DFT results

We ran ωB97X-D3(BJ) on the gas-phase oxidative-addition pathway from RhCl(PF3)2 + H2 to RhH2Cl(PF3)2 and found that its H–H distance of the broken bond in the product is 1.54 angstrom, its Mayer index of the scissile H–H bond after cleavage, in the product is 0.10, its newly formed Rh–H bond distance in the product is 1.53 angstrom, its Mayer bond order of the new Rh-H bond in the product is 0.85 and its Hirshfeld charge of the rhodium atom in the product is 0.12 e.
We ran ωB97X-D3(BJ) on the entrance-channel complex of the gas-phase SiH2Cl2 + HN(CH3)2 → SiHCl2N(CH3)2 + H2 protolysis (singlet spin state) and found that its interatomic distance for the H-H bond made in the reaction is 2.65 angstrom and its H–H Mayer bond order (bond formed in the reaction) is 0.00.
When the oxidative addition reaction [Rh(acac)] + H2 → [RhH2(acac)] in the gas phase (acac: acetylacetonate) is calculated with ωB97X-D3(BJ), the H-H bond length (reacting bond, second reactant) is 0.76 angstrom and the Mayer bond order for the H-H bond of the second reactant that undergoes reaction is 1.00.
When the transition state of the gas-phase silylation MoH2Cp2 + SiH4 → MoH(SiH3)Cp2 + H2 (singlet path) is calculated with ωB97X-D3(BJ), the forming-bond distance r(H–H) is 1.28 angstrom and the forming-bond H-H bond order (Mayer) is 0.22.
We ran ωB97X-D3(BJ) on the gas-phase oxidative addition of H2 to Ir(acac)(CO)2 to give IrH2(acac)(CO)2 (acac: acetylacetonate) and found that its H–H distance of the broken bond in the product is 2.15 angstrom, its Mayer index of the scissile H–H bond after cleavage, in the product is 0.03, its Ir-H distance (shorter new bond in the product) is 1.58 Å, its Ir-H Mayer bond order (shorter new bond in the product) is 0.88, its Ir-H distance (longer new bond in the product) is 1.61 Å and its Ir-H Mayer bond order (longer new bond in the product) is 0.85.
When the SiHCl3 + N2H4 → SiCl3NHNH2 + H2 TS (protolysis, gas phase) (on the singlet surface) is calculated with ωB97X-D3(BJ), the forming-bond distance r(H–H) is 1.06 angstrom and the forming-bond H-H bond order (Mayer) is 0.42.
We ran ωB97X-D3(BJ) on the transition state of the gas-phase addition RuOF4 + H2 → RuH(OH)F4 (singlet path) (remark: spin-contaminated) and found that its r_H–H (bond being broken) is 1.08 angstrom, its Mayer bond-order index for the dissociating H-H bond is 0.32, its r(Ru–H) for the bond being formed is 1.70 angstrom, its Mayer bond order of the incipient Ru···H bond is 0.65, its r(H–O) for the bond being formed is 1.23 angstrom and its Mayer bond order of the incipient H···O bond is 0.41.
We ran ωB97X-D3(BJ) on the SiH(CH3)3 + HI → SiI(CH3)3 + H2 TS (protolysis, gas phase) (on the singlet surface) and found that its forming-bond distance r(H–H) is 0.84 angstrom and its forming-bond H-H bond order (Mayer) is 0.57.